DFT results

compound & system & theory & remark & O K-edge XANES peak height (absolute cross section, peak 1 of 4) [Mb] & O K-edge XAS peak cross-section (peak 2 of 4) [Mb] & peak absorption cross section σ_peak at the oxygen K edge (3rd peak out of 4) [Mb] & O K-edge XAS peak cross-section (peak 4 of 4) [Mb] \\
\hline
amorphous-phase InGaZnO4 & O atom (neighbours Zn at 1.93 Å (which has 4 O), In at 2.06 Å (6 O), In at 2.12 Å (5 O)), defect-free, quenched sample 2, 1 eV broadening, energy scale calibrated to ZnO's measured peak & r2SCAN with a full core hole & not checked against measurements; a learned potential made the glass & 0.75 & 0.85 & 0.95 & 0.37 \\